DFT results

We ran HSE06 on r²SCAN geometries on an O atom (bonded to 2 In and 1 Zn; to 3 In and 1 Zn without the defect; 3.85 Å from the defect) at an O vacancy holding one H (charge -1; as H on metal; the missing O was bonded to 1 In, 1 Ga and 1 Zn; nearest metals Ga at 1.4 Å, In at 1.7 Å, Zn at 2.2 Å, Zn at 3.3 Å and In at 3.5 Å) in amorphous form of InGaZnO4 (remark: such values missed their lab check; a learned potential made the glass; metals trap two of the electrons, and in HSE06 such forms are almost never as stable as charge +1) and found that its ¹⁷O C_Q is 4.31 MHz.